CaBi2O6 (space group P-31m, #162) by DFT (PBEsol) (remark: doubtful) → harmonic mean of the directional hole effective masses 3.534 m_0
TiTa5Al2C4 (space group P-3m1, #164), Sc replacing Ta (Sc_Ta) (site 2 of 3), substituted fraction x = 1/20 by DFT (PBEsol) → substitution energy -0.2 eV